Computed values

Formula  Symmetry  Method  ΔEf [eV/atom]  expt.
trigonal Sn2ThCa2As4  P-3m1  r2SCAN+rVV10  -1.06  -
trigonal Be2TiB2  P-3m1  r²SCAN  -0.12  -
rhombohedral Pb2KRbO3  R32  HSE06  -1.20  -
Zn2Ga2Te5  Imm2  r²SCAN  -0.46  -
orthorhombic PtBaNa2  Cmcm  r²SCAN  -0.39  -
rhombohedral PbP  R3m  r²SCAN  0.29  -
NaTiO(BO3)  Pnma  r²SCAN  -2.73  -
rhombohedral molybdenum diboride  -  r²SCAN  -0.45  MoB2 (hexagonal, P6/mmm): formation enthalpy -96.3 kJ/mol (298 K)
hexagonal SnHfB  P-6m2  r²SCAN  -0.60  -
triclinic La3As2O8N3  P1  r2SCAN+rVV10  -2.21  -
LiNi2FeO4  Imma  r2SCAN+U  -1.56  -
BaNH  P4/nmm  r2SCAN+rVV10  -0.67  BaNH (Fm-3m): formation enthalpy -53.8 kcal/mol (298 K)
orthorhombic AlBe3LiS5  C222_1  r²SCAN  -1.27  -
SrAu2  Imma  r²SCAN  -0.79  -
LiLa3Bi5  P63/mcm  GGA-PBEsol  -0.79  -
monoclinic potassium thiocyanate  Cm  r²SCAN  -0.49  KSCN (Pbcm): formation enthalpy -203.4 kJ/mol (298 K)
Zn5Se4I2  P-4m2  optB86b-vdW  -0.65  -
Nb3SnH  Ama2  r²SCAN  -0.30  -
monoclinic AcCsGeSe4  P2_1  r²SCAN  -1.45  -
rhombohedral Pt2CaBa3  R3m  r²SCAN  -0.70  -
hexagonal lithium hydride  P6_3/mmc  r²SCAN  -0.45  LiH (rock-salt, Fm-3m): formation enthalpy -21.61 kcal/mol, or -0.4686 eV/atom (298 K)
orthorhombic AlIrY  Pnma  r²SCAN  -1.01  -
cubic NiCeGe  F-43m  r²SCAN  -0.68  -
hexagonal Pt3Ni3VSc  P6_3/mmc  r²SCAN  -0.56  -